Calculated properties

Calculations on Sr2ScP2 in Ibam with r2SCAN+rVV10 yield an average Bader charge of Sr of 1.38 e, an average Bader charge of Sc of 1.41 e and an average Bader charge of P of -2.08 e.

With r2SCAN, we obtain for BaMg2Au4Al in R-3m an average Bader charge of Ba of 1.31 e, an average Bader charge of Mg of 1.58 e, an average Bader charge of Au of -1.55 e and an average Bader charge of Al of 1.74 e.